Simulation summary

indium zinc oxide (amorphous, 1 In per 2 Zn), O atom (bonded to 4 Zn; 3.85 Å from the defect) at interstitial H (charge -1; as a hydroxyl; nearest metals Zn at 2.2 Å, Zn at 2.4 Å, Zn at 2.5 Å, Zn at 2.5 Å and Zn at 2.6 Å); r²SCAN (remark: not checked against measurements; a learned potential made the glass; it may ionize in a larger cell; metals trap two of the electrons, and in HSE06 such forms are almost never as stable as charge +1; includes a lasting rearrangement of the glass; without the cell's charged background, about 0.2 eV higher per unit of positive charge; with the core hole its sign may differ); O 1s binding energy shift in the initial-state approximation, relative to the O mean in the pristine film: 0.35 eV; O 1s BE shift (initial state only, same atom, defective minus pristine): 0.07 eV
perovskite-phase SrTiO3 with Na occupying 1 of the Sr sites and Ta occupying 1 of the Ti sites in 8 formula units, monoclinic Cm, one special quasirandom structure, stress-free, pseudocubic axes a ≤ b ≤ c; GGA-PBEsol (remark: not checked against measurements; omits the quantum motion that keeps real SrTiO3 non-polar; includes local shifts around the defects); mean Ti polar displacement along the a axis: 0.060 Å; average polar shift of Ti in the b direction: 0.063 Å; mean polar displacement Δ_Ti along c: 0.063 Å
α-Al2O3, (C_{Al} + C_{O}) complex, charge 0, spin 1/2, about C1 symmetry, nucleus: O with 4 Al at 1.83 to 2.00 Å, 2.6 Å from the atom with the most spin; PBEsol on HSE06 geometries; ¹⁷O Fermi contact term: -25.7 MHz; uniaxial hyperfine constant b of the oxygen-17 nucleus (A∥ = a + 2b): -9.77 MHz; ¹⁷O quadrupolar coupling constant C_Q: 2.22 MHz; spin density integrated over the atom's Voronoi cell: 0.062 electrons
H-transfer step from adsorbed CH3CH2CH to the Rh(100) surface, CH3CH2CH* → CH3CH2C* + H*; RPBE//rev-vdW-DF2; intrinsic activation energy of the surface step, from the adsorbed reactant: 0.12 eV
clean NiSi(010) (Pnma setting, b the shortest axis), surface Ni atom (bonded to 4 Si, and to Sn of the adsorbate; 0.1 Å above the adsorbate-free surface's top heavy atom) beside reacted Sn(NMe2)4 (split into C6H18N3Sn (on Ni and Si) and C2H6N (on Si)), adsorbed at an areal density of 0.44/nm²; r²SCAN ΔSCF on r²SCAN+rVV10 geometries (remark: its lab check passed, but had no case like this; the thin slab distorts; the surface is metastable, as it has a lower form; its calibration, in a metal, may not carry over; other products may be lower); Ni 2p3/2 binding energy (referenced to the Fermi level, calibrated to one measured line): 853.23 eV
hexagonal La2O3, (Si_{La} + H_{i}) complex, charge +2, C1 but nearly Cs symmetry, local vibrational mode: the highest of 7, mainly a stretch of O-H; PBEsol at r²SCAN's lattice (remark: may depend on the cell's size and k-points); ω_harm: 3138 cm^-1
InGaZnO4 (indium gallium zinc oxide) (space group #10), (N_{O} + V_{In}) complex, Ga and Zn ordered in rows, charge +1, spin 1/2, on the In site with 6 O at a mean 2.19 Å and the O site with 1 Ga and 3 In at a mean 2.15 Å, about C1 symmetry, nucleus: In with 6 O at 2.13 to 2.42 Å, 2.84 Å from the atom with the most spin; HSE (remark: the isotropic part lacks core polarization); smallest-magnitude principal value of the ¹¹⁵In hyperfine tensor: 16.3 MHz; intermediate-magnitude principal value of the ¹¹⁵In hyperfine tensor: 17.1 MHz; principal ¹¹⁵In hyperfine coupling constant of largest magnitude: 22.4 MHz
GaAs (gallium arsenide), (B_{Ga} + V_{Ga}) complex, charge 0, spin 3/2, about Cs symmetry, nucleus: Ga with 4 As at 2.44 to 2.49 Å, 2.49 Å from the atom with the most spin, mean of 2 alike; DD-PBE0 on HSE06 geometries (remark: the ground state is unsure; the isotropic part lacks core polarization); A_iso(⁶⁹Ga): -13.8 MHz; anisotropic part (A∥ − a_iso)/2 of the ⁶⁹Ga hyperfine interaction: 1.62 MHz
the second transition state in the aqueous cleavage of the Si-N bond of Si(SiH3)3-NHSiH3 (a cluster model of silicon-rich nitride) by F⁻, 3 further explicit waters, etchant at 1 mol/L, associative path; at this point: H transfer; B3LYP-D4/C-PCM; Si–N(leaving group) distance: 2.005 Å; magnitude of the imaginary wavenumber: 926 cm^-1
baddeleyite-type HfO2, (La_{Hf} + Si_{Hf}) complex, charge -1, atom: O with 3 Hf at 2.02 to 2.14 Å, 3.2 Å from the defect; r²SCAN; net Bader charge on O in the ground state: -1.29 e; Δq_Bader(O) relative to the pristine bulk: 0.06 e
gallium zinc oxide (amorphous, 1 Ga per 1 Zn), O atom (neighbours Ga at 1.80 Å (which has 4 O), Ga at 1.84 Å (4 O), Zn at 2.30 Å (3 O); 3.47 Å from the defect) at an O vacancy holding one H (charge -1; as H on metal; the missing O was bonded to 1 Ga and 3 Zn; nearest metals Zn at 1.7 Å, Ga at 1.7 Å, Zn at 1.8 Å, Zn at 2.1 Å and Zn at 3.7 Å); r²SCAN ΔSCF (remark: not checked against measurements; a learned potential made the glass; it may ionize in a larger cell; metals trap two of the electrons; without the cell's charged background, about 0.2 eV higher per unit of positive charge); O 1s chemical shift in binding energy, referenced to the average of all O sites in the defect-free film: -0.38 eV
a-Si3N4 whose surface holds 4.3 F and 4.3 NH per nm², reacted CO (inserted into a surface Si-N bond), adsorbed at an areal density of 0.86/nm²; r²SCAN on r²SCAN+rVV10 geometries (remark: one small patch, and a learned potential made the glass; the surface is metastable, as it has a lower form; other products may be lower); adsorption-induced vacuum level shift ΔE_vac (relative to the surface without adsorbate): 0.54 eV
OH-terminated α-cristobalite SiO2(101), 4.9 single SiOH/nm², reaction O-Ni(EtCp)* + H2O → O-Ni(OH)* + EtCpH (co-reactant's ligand exchange; following O-H* + Ni(EtCp)2 → O-Ni(EtCp)* + EtCpH; the grafted Ni is bonded to one O and one OH of the surface), slab model with a 1.63 nm² lateral cell; transition-state theory on HSE06-D3(BJ)//r²SCAN+rVV10 (remark: r2SCAN+rVV10 missed its lab check on barriers; a lower path may exist; the products lie above the transition state); log10(k/s⁻¹) from the adsorbed state at 300 °C: 3.3; log10(k/s⁻¹) from the adsorbed state at 400 °C: 4.7
intermediate in the aqueous cleavage of the Si-O bond of Si(OH)3-OH by F⁻, 6 further explicit waters, etchant at 1 mol/L, associative path; at this point: adduct; ωB97M-V/SMD//B3LYP-D4; Si–O(leaving group) Wiberg bond index: 0.58; intrinsic atomic orbital (IAO) charge on the Si center: 1.91 e; IAO charge q(O) of the leaving atom: -0.92 e; Wiberg bond index of the newly formed Si–F bond: 0.47
MoP (molybdenum phosphide) (space group #187), vacancy-assisted iridium migration, substituting for Mo, as a complex with a vacant Mo site; optB86b-vdW on r²SCAN geometries (remark: the same calculation in r2SCAN missed its lab check; a structure wasn't relaxed in its final electronic state; a saddle isn't fully relaxed; an upper bound); activation energy of diffusion at a fixed vacancy concentration: 3.60 eV
GaN (gallium nitride), (B_{Ga} + N_{i}) complex, charge +3, Cs symmetry, local vibrational mode: the 2nd highest of 13; PBEsol at r²SCAN's lattice; ω_harm: 1159 cm^-1